DFT results

Crystal  Symmetry  Case  Functional  Net spin on all the Ca atoms [electrons]  Net spin on all the Ga atoms [electrons]  Net spin on all the Ge atoms [electrons]  Net spin on all the N atoms [electrons]
wurtzite GaN  P6₃mc  germanium atom occupying a gallium lattice site next to a calcium atom occupying a gallium lattice site, spin-1/2 center with charge +1 and roughly C1 symmetry  PBEsol on HSE06 geometries  0.03  0.00  0.00  0.97